Computed values

crystal & symmetry & system & functional & result \\
\hline
In2AlP2As & I-4m2 & at 2 GPa & PET-OMAD-S (machine-learned potential) & isotropic average of the lattice thermal conductivity tensor at 300 K 16.14 W/(m·K); κ$_{ph}$(300 K) perpendicular to the c axis 18.62 W/(m·K); mean κ$_{lat}$ of the monoisotopic crystal at T = 300 K 16.17 W/(m·K) \\
indium gallium sulfide (InGaS$_{3}$) & Cmc2$_{1}$ & -0.75% biaxial strain in the (010) plane & HSE06+D3 & average volume per atom 22.4 Å³ per atom \\